Compound  Symmetry  Theory  Result  experimental value
monoclinic Al<sub>4</sub>C<sub>3</sub>  C2/m, No. 12  r2SCAN meta-GGA  mass per unit volume 2.988 g/cm³; average distance from each atom to its closest neighbor 1.961 Å; Al–neighbour distance averaged over the 4 closest atoms 2.054 Å  Al4C3 (hexagonal, R-3m): density 2.99 g/cm³
hexagonal In<sub>3</sub>CuAl<sub>3</sub>Ge<sub>2</sub>  P-62m, No. 189  r2SCAN meta-GGA  mass per unit volume 6.074 g/cm³; average distance from each atom to its closest neighbor 2.675 Å; a 6.951 Å; cell parameter along the c axis 4.144 Å; In–neighbour distance averaged over the 11 closest atoms 3.076 Å  -
monoclinic Pb<sub>2</sub>Ti<sub>4</sub>O<sub>9</sub>Cl<sub>2</sub>  C2/m, No. 12  r2SCAN meta-GGA  mass per unit volume 5.352 g/cm³; average distance from each atom to its closest neighbor 2.047 Å; a 16.21 Å; lattice constant b 3.707 Å; cell parameter along the c axis 10.72 Å; cell angle beta (conventional cell) 127.8 °  -
Mg4Te3Se  Pm-3m  HSE06 hybrid DFT  mass per unit volume 4.704 g/cm³; average distance from each atom to its closest neighbor 2.911 Å; a 5.822 Å; Se–neighbour distance averaged over the 6 closest atoms 2.911 Å; Te–neighbour distance averaged over the 6 closest atoms 2.911 Å  -
GeSbTe3  C2/m  DFT (PBEsol)  mass per unit volume 6.643 g/cm³; average distance from each atom to its closest neighbor 2.961 Å; a 23.15 Å; lattice constant b 4.141 Å; cell parameter along the c axis 6.021 Å; cell angle beta (conventional cell) 90.07 °  -
orthorhombic TaTiCo<sub>5</sub>Ru  Pmm2, No. 25  r2SCAN meta-GGA  mass per unit volume 10.81 g/cm³; average distance from each atom to its closest neighbor 2.477 Å; a 4.115 Å; lattice constant b 5.168 Å; cell parameter along the c axis 4.513 Å; Co–neighbour distance averaged over the 12 closest atoms 2.562 Å  -
trigonal Pt<sub>2</sub>Se<sub>3</sub>S  P-3m1, No. 164  r2SCAN+D3(BJ)  mass per unit volume 8.902 g/cm³; average distance from each atom to its closest neighbor 2.459 Å; a 7.357 Å; cell parameter along the c axis 5.247 Å; S–neighbour distance averaged over the 3 closest atoms 2.398 Å; Se–neighbour distance averaged over the 3 closest atoms 2.510 Å  -
Pt2NiPdGe2  P-4m2  r2SCAN meta-GGA  mass per unit volume 13.33 g/cm³; average distance from each atom to its closest neighbor 2.432 Å; Ni–neighbour distance averaged over the 12 closest atoms 2.681 Å; Pd–neighbour distance averaged over the 12 closest atoms 2.681 Å  -
monoclinic BaSbAsP  Cm, No. 8  HSE06 hybrid DFT  mass per unit volume 5.118 g/cm³; average distance from each atom to its closest neighbor 2.607 Å; a 12.17 Å; lattice constant b 8.307 Å; cell parameter along the c axis 5.121 Å; cell angle beta (conventional cell) 113.8 °  -
monoclinic Ta<sub>4</sub>V<sub>4</sub>GaGe<sub>3</sub>  P2/m, No. 10  r2SCAN meta-GGA  mass per unit volume 11.20 g/cm³; average distance from each atom to its closest neighbor 2.641 Å; a 5.119 Å; lattice constant b 4.967 Å; cell parameter along the c axis 7.089 Å; cell angle beta (conventional cell) 90.41 °  -
triclinic Pd<sub>2</sub>Sn<sub>2</sub>Te<sub>7</sub>Se  P1, No. 1  DFT (PBEsol)  mass per unit volume 7.055 g/cm³; average distance from each atom to its closest neighbor 2.703 Å; a 6.716 Å; lattice constant b 6.835 Å; cell parameter along the c axis 7.313 Å; Se–neighbour distance averaged over the 2 closest atoms 2.606 Å  -
cubic TiIr<sub>2</sub>  Fd-3m, No. 227  r2SCAN meta-GGA  mass per unit volume 15.12 g/cm³; average distance from each atom to its closest neighbor 2.708 Å; a 7.242 Å; Ir–neighbour distance averaged over the 6 closest atoms 2.560 Å  -
orthorhombic In<sub>3</sub>AlGaP<sub>5</sub>  C222<sub>1</sub>, No. 20  HSE06 hybrid DFT  mass per unit volume 4.225 g/cm³; average distance from each atom to its closest neighbor 2.463 Å; a 5.709 Å; lattice constant b 28.74 Å; cell parameter along the c axis 5.711 Å; Ga–neighbour distance averaged over the 4 closest atoms 2.405 Å  -
monoclinic Fe<sub>2</sub>RuNi<sub>2</sub>Cu  C2, No. 5  DFT (PBEsol)  mass per unit volume 9.710 g/cm³; average distance from each atom to its closest neighbor 2.484 Å; a 4.345 Å; lattice constant b 7.528 Å; cell parameter along the c axis 4.367 Å; cell angle beta (conventional cell) 109.5 °  -
Ba2H2Br3Cl  Pm  r2SCAN meta-GGA  mass per unit volume 4.077 g/cm³; average distance from each atom to its closest neighbor 2.537 Å; a 5.370 Å; lattice constant b 5.456 Å; cell parameter along the c axis 7.672 Å; cell angle beta (conventional cell) 90.71 °  -
orthorhombic Ca<sub>8</sub>Pd<sub>5</sub>AuZn<sub>2</sub>  Fmm2, No. 42  r2SCAN meta-GGA  mass per unit volume 5.037 g/cm³; average distance from each atom to its closest neighbor 2.847 Å; a 8.141 Å; lattice constant b 8.772 Å; cell parameter along the c axis 21.80 Å; Au–neighbour distance averaged over the 2 closest atoms 2.781 Å  -
monoclinic Ga<sub>5</sub>AlP<sub>4</sub>Sb<sub>2</sub>  Cm, No. 8  r2SCAN meta-GGA  mass per unit volume 4.462 g/cm³; average distance from each atom to its closest neighbor 2.407 Å; a 20.90 Å; lattice constant b 4.021 Å; cell parameter along the c axis 6.979 Å; cell angle beta (conventional cell) 109.4 °  -
sodium indium rhodium selenide (Na2InRhSe4)  P2/m, #10  HSE06 hybrid DFT  mass per unit volume 5.416 g/cm³; average distance from each atom to its closest neighbor 2.677 Å; Rh–neighbour distance averaged over the 6 closest atoms 2.538 Å; In–neighbour distance averaged over the 6 closest atoms 2.729 Å  -
monoclinic MnCoFe<sub>2</sub>Pt<sub>4</sub>Pd<sub>2</sub>Ni<sub>2</sub>  Pm, No. 6  DFT (PBEsol)  mass per unit volume 13.98 g/cm³; average distance from each atom to its closest neighbor 2.555 Å; a 4.603 Å; lattice constant b 2.687 Å; cell parameter along the c axis 12.83 Å; cell angle beta (conventional cell) 90.57 °  -
monoclinic NbSn<sub>2</sub>Te<sub>2</sub>S<sub>2</sub>Se<sub>2</sub>  Cm, No. 8  r2SCAN+D3(BJ)  mass per unit volume 5.469 g/cm³; average distance from each atom to its closest neighbor 2.616 Å; a 14.20 Å; lattice constant b 3.792 Å; cell parameter along the c axis 9.443 Å; cell angle beta (conventional cell) 105.4 °  -
monoclinic Hf<sub>4</sub>Se<sub>7</sub>S  Pm, No. 6  r2SCAN+D3(BJ)  mass per unit volume 7.131 g/cm³; average distance from each atom to its closest neighbor 2.635 Å; a 6.467 Å; lattice constant b 3.742 Å; cell parameter along the c axis 12.68 Å; cell angle beta (conventional cell) 99.83 °  -
monoclinic Zr<sub>4</sub>Pd<sub>3</sub>PtSnGeSi<sub>2</sub>  Cm, No. 8  HSE06 hybrid DFT  mass per unit volume 8.034 g/cm³; average distance from each atom to its closest neighbor 2.618 Å; a 15.07 Å; lattice constant b 8.690 Å; cell parameter along the c axis 8.708 Å; cell angle beta (conventional cell) 125.2 °  -
tetragonal CuAgGa<sub>2</sub>Se<sub>4</sub>  I-4, No. 82  HSE06 hybrid DFT  mass per unit volume 5.522 g/cm³; average distance from each atom to its closest neighbor 2.454 Å; a 5.815 Å; cell parameter along the c axis 11.15 Å; Cu–neighbour distance averaged over the 4 closest atoms 2.463 Å; Ag–neighbour distance averaged over the 4 closest atoms 2.626 Å  -
Y4Zr4Bi3Sb  Amm2  r2SCAN meta-GGA  mass per unit volume 7.738 g/cm³; average distance from each atom to its closest neighbor 3.099 Å; a 6.108 Å; lattice constant b 6.109 Å; cell parameter along the c axis 16.90 Å; Sb–neighbour distance averaged over the 9 closest atoms 3.122 Å  -